Simulation summary

According to SevenNet-0 (machine-learned potential), Ga$_4$GeSe$_3$ (No. 13) (remark: without LO-TO splitting) has a highest zone-center phonon frequency of 174 cm-1.
According to MACE-MPA-0 (machine-learned potential), CdHg$_4$MgP$_4$ (No. 12) (remark: without LO-TO splitting) has a highest zone-center phonon frequency of 271 cm-1.
According to GGA-PBEsol, AlCaPt$_2$Si (No. 129) (remark: without LO-TO splitting) has a highest zone-center phonon frequency of 367 cm-1.
According to PET-MAD-S 1.6 (machine-learned potential), Zr3TiC2Ge2 (P3m1) (remark: without LO-TO splitting) has a highest zone-center phonon frequency of 586 cm-1.
At the PET-OMat-S (machine-learned potential) level, Au$_3$Ge (No. 44) (remark: without LO-TO splitting) shows a highest zone-center phonon frequency of 178 cm-1.
At the PET-MAD-S 1.6 (machine-learned potential) level, Mg3AlSn4 (Pmmm) (remark: without LO-TO splitting) shows a highest zone-center phonon frequency of 208 cm-1.
According to MACE-MPA-0 (machine-learned potential), AlHfInMgO$_6$ (No. 146) (remark: without LO-TO splitting) has a highest zone-center phonon frequency of 672 cm-1.
According to rVV10, C10H24Cu2N4O8 (P-1) (remark: not the ground state; without LO-TO splitting) has a highest zone-center phonon frequency of 3083 cm-1.
According to SevenNet-l3i5 (machine-learned potential), Y4CoTe3 (Cmmm) (remark: without LO-TO splitting) has a highest zone-center phonon frequency of 168 cm-1.
At the MACE-MPA-0 (machine-learned potential) level, Bi$_2$MgO$_6$ (No. 12) (remark: without LO-TO splitting) shows a highest zone-center phonon frequency of 507 cm-1.
According to PET-MAD-S 1.6 (machine-learned potential), Na2PtF6 (P-3m1) (remark: without LO-TO splitting) has a highest zone-center phonon frequency of 594 cm-1.
At the GGA-PBEsol level, Cd$_2$GaLiTe$_4$ (No. 82) (remark: without LO-TO splitting) shows a highest zone-center phonon frequency of 342 cm-1.
According to GGA-PBEsol, Au$_2$InSn$_4$ (No. 166) (remark: without LO-TO splitting) has a highest zone-center phonon frequency of 140 cm-1.
According to MACE-MPA-0 (machine-learned potential), Y2CoRu2 (Immm) (remark: without LO-TO splitting) has a highest zone-center phonon frequency of 205 cm-1.
At the MACE-MPA-0 (machine-learned potential) level, tetragonal GeTi₄C₄Sn (I4̄, No. 82) (remark: without LO-TO splitting) shows a highest zone-center phonon frequency of 540 cm-1.
According to GGA-PBEsol, SrLi2Y3S6 (C2/m) (remark: without LO-TO splitting) has a highest zone-center phonon frequency of 307 cm-1.
According to GGA-PBEsol, P$_2$SiSn (No. 122) (remark: without LO-TO splitting) has a highest zone-center phonon frequency of 484 cm-1.
According to PET-MAD-S 1.6 (machine-learned potential), Ag$_7$Cu (No. 65) (remark: without LO-TO splitting) has a highest zone-center phonon frequency of 165 cm-1.
According to HSE, RuRhCo2Al4 (I4/mmm) (remark: without LO-TO splitting) has a highest zone-center phonon frequency of 442 cm-1.
At the MACE-MPA-0 (machine-learned potential) level, Ge$_2$NiPt$_2$V (No. 115) (remark: without LO-TO splitting) shows a highest zone-center phonon frequency of 240 cm-1.
At the HSE level, Fe2AgGa3 (P4/mmm) (remark: doubtful: it relaxed to a cell whose proportions differ from the given one's by over 8%; without LO-TO splitting) shows a highest zone-center phonon frequency of 211 cm-1.
According to PET-OMat-S (machine-learned potential), PdRu$_3$Zr$_8$ (No. 123) (remark: without LO-TO splitting) has a highest zone-center phonon frequency of 230 cm-1.
According to MACE-MPA-0 (machine-learned potential), ZrCrSi4C6 (Pmm2) (remark: without LO-TO splitting) has a highest zone-center phonon frequency of 793 cm-1.
At the HSE12s level, Pt2Mg3 (P-3m1) (remark: without LO-TO splitting) shows a highest zone-center phonon frequency of 302 cm-1.